{"compound": "VWS2Se2", "space_group": "P-6m2, No. 187", "system": "same cell size and shape as WMoS2Se2", "method": "DFT (PBE)", "density of states within about 0.2 eV of the Fermi energy [states/eV per atom]": 0.175, "degree of spin polarisation around EF [%]": -9.18, "maximum spin magnetic moment on a single atom [Bohr magnetons]": 1.172}
{"compound": "BiMnSbTe4", "system": "two-dimensional crystal", "method": "r2SCAN+rVV10", "electron affinity (EA) [eV]": 4.00}
{"compound": "HfGe3O8", "space_group": "P-42m, No. 111", "method": "SevenNet-0 (machine-learned potential)", "average volume per atom [Å³ per atom]": 10.4}
{"compound": "InCuAuCo", "space_group": "F-43m, No. 216", "method": "DFT-LDA", "remark": "doubtful", "magnetic moment [μB per atom]": 0.12}